{"formula": "Ru", "sg": "P6₃/mmc", "case": "interstitial O paired with Cu substituting for Ru, 96-site supercell, pair distance 1.86 Å, no shared host neighbors, O coordinated to 3 Ru", "xc": "RPBE on rescaled r2SCAN geometries", "remark": "not checked against measurements; the interaction reaches far, so further shells and periodic images may matter", "binding energy (positive for attraction) [eV]": 0.162}
{"formula": "initially bare Si(100), with buckled dimers (p(2×2)), after adding 10.2 Cl per nm²", "case": "one impact of a neutral 35 eV Ar atom, incident along the normal, on a line that passes 1.55 Å from Cl 0.7 Å below the top and 1.81 Å from Cl 1.9 Å below the top, slab at 0 K", "xc": "r2SCAN molecular dynamics", "remark": "not checked against measurements; a longer run might end differently; one trajectory, not a mean", "number of ruptured slab bonds left unhealed between the remaining atoms after relaxation": 2, "number of bonds formed in the slab between the remaining atoms after relaxation": 2}